DFT results

compound & space group & functional & lowest Γ-point phonon frequency excluding acoustic modes (imaginary reported as negative) [cm^-1] \\
\hline
BaSi2 & P4332 & DFT (PBEsol) & 54.51 \\